First-principles data

GGA-PBEsol run on AgAu5, (100)-oriented film, approximately 14 Å thick, {111} in cubic notation, with platinum replacing the outermost gold finished: work function = 5.97 eV
GGA-PBEsol run on HfC (hafnium monocarbide), (001)-oriented film, roughly 14 Å in thickness, outermost Hf sites occupied by Zr finished: work function = 4.03 eV
PBE+D3(BJ) run on tetragonal Si3C2Ge(100) (I-4m2), slab thickness = 4.9 Å finished: work function = 5.05 eV
GGA-PBE run on orthorhombic AgCoFe2(110) (Pmmm), slab thickness = 8.6 Å finished: work function = 4.67 eV
PBE+D3(BJ) run on tetragonal AlIn4P5(100) (I-4), slab thickness = 4.6 Å finished: work function = 4.33 eV
GGA-PBE run on marcasite iron ditelluride(110), slab thickness = 11.9 Å (remark: doubtful) finished: work function = 4.74 eV
WC run on NbW (Cmme), (010) surface, 9.1 Å film finished: work function = 4.69 eV
GGA-PBEsol run on orthorhombic platinum monosilicide(100), slab thickness = 11.2 Å finished: work function = 5.01 eV; vs experiment: PtSi (Pnma): work function 5.4 eV (approximate mid-value of reported values)
GGA-PBE run on tetragonal PdCoFe2(110) (P4/mmm), slab thickness = 5.7 Å finished: work function = 4.74 eV
GGA-PBE run on trigonal TiAl (titanium monoaluminide) (P-3m1), (10-10)-oriented surface, slab thickness = 7.7 Å finished: work function = 3.96 eV
GGA-PBEsol run on orthorhombic TiZr2HfN2(010) (Amm2), slab thickness = 15.2 Å finished: work function = 3.38 eV
GGA-PBEsol run on orthorhombic IrTiO4(010) (Cmmm), slab thickness = 6.5 Å finished: work function = 5.95 eV
GGA-PBE run on trigonal AlCuTi(11-20) (P3m1), slab thickness = 4.2 Å finished: work function = 4.05 eV
WC run on trigonal Mg3STe2(11-20) (P-3m1), slab thickness = 6.0 Å finished: work function = 4.59 eV
r²SCAN run on orthorhombic NbTa2Ge6(001) (C222), slab thickness = 20.4 Å finished: work function = 4.44 eV
GGA-PBEsol run on B20 PtAl (P213), (001) surface, 9.8 Å film finished: work function = 4.62 eV
GGA-PBEsol run on TiTaGe2Si2 (C2), (100) surface, 8.5 Å film finished: work function = 4.35 eV
GGA-PBE run on rock-salt HfN (Fm-3m), (001) surface, 6.8 Å film finished: work function = 2.29 eV; vs experiment: HfN (Fm-3m): work function 3.7 eV
GGA-PBEsol run on Al2CoIr, (110)-oriented film, roughly 8 Å in thickness, outermost Al sites occupied by Ti finished: work function = 4.72 eV
r²SCAN run on cubic Cu3Pt(111) (Pm-3m), slab thickness = 6.5 Å finished: work function = 5.14 eV
LDA run on Tc (technetium), (0001)-oriented film, roughly 9 Å in thickness, outermost Tc sites occupied by W finished: work function = 5.48 eV
PBE+D3(BJ) run on hexagonal WSTe (P6_3mc), 2D form, 3-layer-thick film (remark: doubtful) finished: work function = 3.00 eV
GGA-PBEsol run on SnTiSSe3, phosphorus substitutional on sulfur (P_S) in a sheet, 1/6 substitution (remark: doubtful) finished: work function = 5.88 eV
GGA-PBE run on AuAgSn2 (P-3m1), (10-10) surface, 7.4 Å film finished: work function = 4.16 eV
revPBE run on monoclinic NiCo3Si2(010) (P2_1/m), slab thickness = 3.7 Å finished: work function = 4.55 eV
rVV10 run on V2Cl3Br3, sheet (remark: doubtful) finished: work function = 5.86 eV
HSE run on Cu3Sb (copper(I) antimonide), (100)-oriented film, roughly 9 Å in thickness, outermost Cu sites occupied by Ag (remark: doubtful: this k-mesh is coarse for a metal) finished: work function = 4.36 eV
LDA run on AlN (aluminium nitride), (001)-oriented film, roughly 10 Å in thickness, outermost Al sites occupied by B finished: work function = 7.40 eV
GGA-PBE run on SnHfS2Te2, 2D form (remark: doubtful) finished: work function = 5.58 eV
GGA-PBE run on cubic Ti (titanium) (Fm-3m), (001)-oriented surface, slab thickness = 12.2 Å finished: work function = 4.07 eV; vs experiment: Ti (P63/mmc): work function 4.33 eV (approximate)
r²SCAN+D4 run on cubic AuSb2 (gold diantimonide) (Pa-3), (001)-oriented surface, slab thickness = 13.6 Å finished: work function = 4.49 eV
GGA-PBEsol run on TaNi2 (I4/mmm), (110) surface, 11.2 Å film finished: work function = 4.84 eV